DFT results

PBEsol on HSE06 geometries run on baddeleyite (ZrO2), Cl–Nb defect pair (Cl(O)–Nb(Zr)), charge -1, spin 1/2, on the O site with 3 Zr at a mean 2.09 Å, about C1 symmetry, nucleus: Zr with 7 O at 2.06 to 2.30 Å, 3.4 Å from the atom with the most spin (remark: hardly checked against measurements for such a metal; the isotropic part lacks core polarization) finished: ⁹¹Zr dipolar hyperfine term T (A∥ = a_iso + 2T) = 0.58 MHz